Simulation summary

[transition-state theory on r2SCAN+rVV10 (no better than guessing on published processes)] clean W(110) vs. a-Si3N4, σ(NH2) = 4.3 nm⁻², σ(NH) = 4.3 nm⁻², initial uptake of bis(cyclopentadienyl)dihydridomolybdenum after the inhibitor bis(dimethylamino)dimethylsilane (100 Pa; a full layer wherever it stays), precursor at 10 Pa (remark: this method missed its lab check on sticking probabilities; first steps on ideal surfaces, not a film's selectivity; one patch of a glass that a learned potential made; the slab has a lower form; this approach missed its lab check on selectivity; uptake on W(110) may be too high): base-10 logarithm of the uptake rate on W(110) relative to Si3N4 at 150 °C = 15.1, base-10 logarithm of the uptake rate on W(110) relative to Si3N4 at 250 °C = 12.3, base-10 logarithm of the uptake rate on W(110) relative to Si3N4 at 350 °C = 10.4